DFT results

Q: What does r2SCAN+rVV10 give for Pca2₁ Hf₀.₅Zr₀.₅O₂ with 18.8% Ho on cation sites, compensated by vacancies on 4.69% of O sites (0 GPa, Hf₁₃Zr₁₃Ho₆O₆₁ quasirandom supercell, single configuration, single domain, 1-axis on the long axis, 3-axis on the polarization vector as defined from cubic fluorite) (remark: not checked against measurements; the polar phase is strongly distorted; a more distorted form of the stress-free polar phase is lower)?
A: The elastic constant C44 is 49 GPa, the elastic constant C55 is 66 GPa and the elastic constant C66 is 79 GPa.

Q: What does r2SCAN+rVV10 give for a single Mg atom adsorbed on Nb(110) (remark: this method missed its lab check on barriers)?
A: The hopping diffusion barrier in the easiest direction is 0.070 eV.

Task: estimate the r2SCAN with HSE06 band edges result for W incorporated on the Sr sublattice in ferroelectric strontium bismuth tantalate.
Answer: zero phonon line (hole capture at charge +3) 2.63 eV, relaxation energy (hole capture at charge +3) 1.21 eV, mean phonon energy (hole capture at charge +3) 54 meV, classical barrier to nonradiative capture (hole capture at charge +3) 0.42 eV and emission width at 300 K (hole capture at charge +3) 0.68 eV

Task: estimate the rev-vdW-DF2 result for an ordered monolayer of the alcohol C12H26O (R-OH → RO* + H*, R = dodecyl, H* on a surface anion) on clean rutile GeO₂ (110) surface (areal density 3.74 nm⁻², 2-molecule supercell) (remark: this kind of calculation missed its lab check; sensitive to the slab's thickness; such tilts were far too large; protons moved, so the layer isn't quite the equation's product).
Answer: mean tilt of the tails from the surface normal 48 degrees

Task: estimate the r2SCAN result for vacancy-mediated migration of Rh in tantalum nitride in P-6m2 (on the N sublattice, in a pair with one N vacancy) (remark: not checked against measurements).
Answer: solute-vacancy binding energy (positive if they attract) 1.16 eV

Task: estimate the r2SCAN with HSE06 band edges + a polaron self-interaction correction result for Cu incorporated on the Al sublattice in zinc blende aluminum phosphide in F-43m (remark: this method missed its lab check on levels).
Answer: zero phonon line (electron capture at charge -1) 0.64 eV, relaxation energy (electron capture at charge -1) 0.17 eV, mean phonon energy (electron capture at charge -1) 44 meV, lower bound on the Huang Rhys factor (electron capture at charge -1) 3.8, classical barrier to nonradiative capture (electron capture at charge -1) 0.34 eV and emission width at 300 K (electron capture at charge -1) 0.24 eV

Task: estimate the r2SCAN result for an O atom (bonded to 3 In and 1 Zn; 3.32 Å from the defect) at an O vacancy (charge 0; the missing O was bonded to 2 In and 2 Zn; nearest metals Zn at 1.5 Å, In at 1.9 Å, In at 2.0 Å, Zn at 2.9 Å and Zn at 3.5 Å) in amorphous In-Ga-Zn oxide (In:Ga:Zn = 5:1:3) (remark: not checked against measurements; a learned potential made the glass; the structure isn't a minimum in HSE06; with the core hole its sign may differ).
Answer: initial-state O 1s binding-energy shift (relative to its element's mean in the defect-free film) 0.30 eV and initial-state O 1s binding-energy shift (relative to the same atom without the defect) -0.07 eV

Q: What does HSE06 give for Si on As's site next to a vacancy of Ga in zinc-blende GaAs in F-43m (in its lowest form at each charge) (remark: the pair may not be bound; a charge isn't stable at this strain)?
A: The change in formation energy at +2% biaxial strain in the (001) plane in the most favourable orientation (charge -3, Fermi level at the valence band top) is -335 meV.